First-principles data

| compound | space group | case | method | remark | result | expt. |
|---|---|---|---|---|---|---|
| A15 Cr3Rh | - | - | MS0 | - | formation energy 0.28 eV/atom | - |
| NbGeO4 | No. 65 | 1/1 superlattice | hybrid DFT (HSE06) | - | density of electronic states g(E) within roughly 0.4 eV on either side of the Fermi level 0.102 states/eV per atom | - |
| Rb2MnBr2Cl2 | No. 35 | 2/2 superlattice | DFT (PBEsol) | not the ground state | theoretical E_gap 0.82 eV | - |
| GdLuTi4Ir4 | P4/mmm | 1 + 1 superlattice | DFT (PBEsol) | - | formation energy -0.76 eV/atom | - |
| alpha-silver aluminate | - | - | DFT-LDA | doubtful | directionally averaged hole effective mass (harmonic mean) 1.194 m_e | - |
| MoWCoNi | P4/mmm | 2 + 2 superlattice | DFT (r2SCAN) | doubtful | m_L (most magnetic element) 0.061 μ_B | - |
| rhombohedral KNbO3 | R3m | - | hybrid DFT (HSE06) | - | theoretical E_gap 3.89 eV | - |
| AuAl | No. 11 | - | DFT-LDA | doubtful: it includes the strain energy of another functional's geometry | formation energy -0.47 eV/atom | AuAl (phase not stated): formation enthalpy -18.5 kcal/mol (298 K) |
| CaLaTeSe | P4mm | 2 + 2 superlattice | hybrid DFT (HSE06) | - | theoretical E_gap 0.00 eV | - |
| B4SbAsP2 | No. 6 | 1/1 superlattice | MGGAC | - | electron effective mass 0.29 m_e | - |
| Gd3GaO | No. 221 | - | DFT (r2SCAN) | - | formation energy -1.48 eV/atom | - |
| Co4Fe2AlGa | Pmmn | 2 + 2 superlattice | DFT-LDA | - | K_0 232 GPa | - |
| Pt2Ag | No. 164 | - | DFT (r2SCAN) | - | a-axis length 2.775 Å; unit cell dimension c 7.087 Å; density 17.50 g/cm^3; average distance from each atom to its closest neighbor 2.775 Å; average distance between Pt and its 12 nearest neighbours 2.813 Å | - |
| BaNiS3 | P63/mmc | - | MN12-SX | doubtful | theoretical E_gap 0.79 eV | - |
| LaCuAuGa2 | I-4m2 | - | DFT (r2SCAN) | - | density 9.071 g/cm^3; average distance from each atom to its closest neighbor 2.694 Å; a-axis length 4.412 Å; unit cell dimension c 10.14 Å; average distance between Ga and its 5 nearest neighbours 2.542 Å | - |
| PdAg2Au2 | Pmmm | 1 + 1 superlattice | DFT (r2SCAN) | - | density of electronic states g(E) within roughly 0.4 eV on either side of the Fermi level 0.286 states/eV per atom | - |
| HfZrB4 | No. 191 | 2/2 superlattice | DFT (PBEsol) | - | elastic tensor component C33 461.0 GPa; elastic tensor component C44 270.7 GPa; Voigt-Reuss-Hill Poisson ratio ν_VRH 0.133; v_L (polycrystal) 8.204 km s⁻¹; polycrystalline shear wave velocity 5.340 km s⁻¹; Debye temperature Θ_D from the average sound velocity 811.7 K | - |
| Cd2ZnHgS4 | No. 6 | 1/1 superlattice | DFT-LDA | - | directionally averaged hole effective mass (harmonic mean) 0.239 m_e | - |
| RbKCu2C4 | No. 115 | 1/1 superlattice | DFT (r2SCAN) | - | formation energy 0.17 eV/atom | - |
| WPd2Cd | No. 166 | - | DFT (r2SCAN) | - | formation energy -0.02 eV/atom | - |
| CoNiSi | No. 62 | - | DFT (PBEsol) | - | density of electronic states g(E) within roughly 0.4 eV on either side of the Fermi level 0.788 states/eV per atom | - |
| SnAsSe3 | - | sheet, two layers, parallel, Se over Se | rev-vdW-DF2 | - | workfunction 5.39 eV | - |
| TiCoPtAl | Pmma | - | v2-sregTM | doubtful: the average over energy may be far from the value at the Fermi level itself, and can even change the other way | density of electronic states g(E) within roughly 0.4 eV on either side of the Fermi level 0.743 states/eV per atom | - |
| Mn2FePb3 | Cmmm | - | DFT (PBEsol) | - | average volume per atom 19.2 Å3/atom | - |